DFT results

* zinc-blende InSb (space group #216), biaxial ε∥ = +1.5%, (001) plane: LDA strain energy Es 2.627 meV per atom, average of the two in-plane principal stresses (tension taken as positive) 0.871 GPa